Crystal, Space group, Case, Method, Result
Cs2PdF6, P-3m1, -, DFT-r2SCAN, minimum optical phonon frequency ω_min at the Γ point (imaginary modes negative) 57.65 1/cm; mean electronic dielectric constant ε∞ 2.538; directionally averaged long-wavelength refractive index 1.593; Δn (ne − no) -0.035
CuC4N3, Ima2, with the lattice vectors of AgC4N3, HSE06+D3, minimum optical phonon frequency ω_min at the Γ point (imaginary modes negative) 56.90 1/cm
AgSbS2, Pnma, -, r2SCAN+D3(BJ), minimum optical phonon frequency ω_min at the Γ point (imaginary modes negative) 11.34 1/cm
hexagonal Y2O2S, P-3m1, -, DFT-PBEsol, minimum optical phonon frequency ω_min at the Γ point (imaginary modes negative) 141.1 1/cm